Calculated properties

hexagonal BiAgCa(10-10) surface in P63mc, 8.3 Å thick film | r²SCAN | surface energy: 0.81 J/m^2
cubic K2GeF6(110) surface in Fm-3m, 5.8 Å thick film | r²SCAN | surface energy: 0.20 J/m^2